First-principles data

Formula	Space group	System	Functional	Remark	Result	lab value
AlMn₂Mo	Fm3̄m, #225	-	r²SCAN	doubtful	lattice constant a 6.141 Å; density 6.678 g/cm³; mean distance to the nearest neighbour 2.659 Å; shortest distance from Mn to its first shell of neighbours 2.659 Å; longest distance from Mn to its first shell of neighbours 2.659 Å	-
CdGa4Bi4Te	R3m	+3% biaxial strain in the (11-20) plane	r²SCAN	-	lattice constant a 4.597 Å; lattice constant c 57.20 Å; density 6.612 g/cm³; mean distance to the nearest neighbour 2.774 Å; shortest distance from Cd to its first shell of neighbours 2.875 Å; longest distance from Cd to its first shell of neighbours 2.932 Å	-
ordered Cs₂Si₀.₅Ge₀.₅S₃	Cm, #8	-	HSE	-	lattice constant a 14.04 Å; lattice constant b 7.253 Å; lattice constant c 10.19 Å; density 3.260 g/cm³; mean distance to the nearest neighbour 2.597 Å; β of the conventional cell 125.9 °	-
Ca₂IN	P6₃/mmc, #194	-	r²SCAN	-	lattice constant a 3.804 Å; lattice constant c 14.52 Å; density 4.035 g/cm³; mean distance to the nearest neighbour 2.694 Å; shortest distance from I to its first shell of neighbours 3.281 Å; longest distance from I to its first shell of neighbours 3.281 Å	-
AgC₂Rb	P4/mmm, #123	-	r²SCAN	-	lattice constant a 4.497 Å; lattice constant c 5.293 Å; density 3.372 g/cm³; mean distance to the nearest neighbour 1.937 Å	-
Cr4Ru	I4/m	-	r²SCAN	-	lattice constant a 6.438 Å; lattice constant c 2.855 Å; density 8.675 g/cm³; mean distance to the nearest neighbour 2.465 Å; shortest distance from Cr to its first shell of neighbours 2.443 Å; longest distance from Cr to its first shell of neighbours 2.992 Å	-
rock-salt NSc	Fm3̄m, #225	-	HSE	-	lattice constant a 4.489 Å; density 4.330 g/cm³; mean distance to the nearest neighbour 2.244 Å; shortest distance from N to its first shell of neighbours 2.244 Å; longest distance from N to its first shell of neighbours 2.244 Å	a = 4.505 Å (NaCl type), density = 4.21 g/cm³ (B1)
ClTeY	P4/nmm, #129	-	r²SCAN	-	lattice constant a 4.367 Å; lattice constant c 8.022 Å; density 5.469 g/cm³; mean distance to the nearest neighbour 2.993 Å	-